Crystal  Symmetry  Case  Theory  Result
Ga5AlN4P2  Cm  +1% biaxial strain in the (001) plane  MACE-MPA-0 (machine-learned potential)  energy difference ΔE with respect to the unstrained lattice 1.420 meV per atom; average in-plane stress (σxx + σyy)/2 (tensile > 0) 1.591 GPa
Mo6SbSe8  R-3, rhombohedral  on the lattice of Mo6SbS8  GGA-PBEsol  mean nearest-neighbour distance 2.461 Å; average of the 4 shortest interatomic distances from the Se site 2.523 Å